First-principles data

compound; case; method; remark; area-normalised count of contacts from film oxygen to electrode tungsten [per nm²]; minimum d(O–W) across the interface (film O, electrode W) [Å]; average O(film)–W(electrode) contact distance [Å]; area-normalised count of contacts from film zirconium to electrode tungsten [per nm²]; minimum d(Zr–W) across the interface (film Zr, electrode W) [Å]; average Zr(film)–W(electrode) contact distance [Å]
short-circuited W(110)/Hf0.5Zr0.5O2(001)/W(110) capacitor with a polar Pca2_1 film; 8 cation planes thick, ordered alloy, at -2% biaxial strain, bcc W strained to fit the film, abrupt single-domain model, polarization counted from cubic fluorite, at the interface that the polarization points away from; r2SCAN+rVV10; not checked against measurements; 19.7; 2.06; 2.17; 14.5; 2.95; 3.43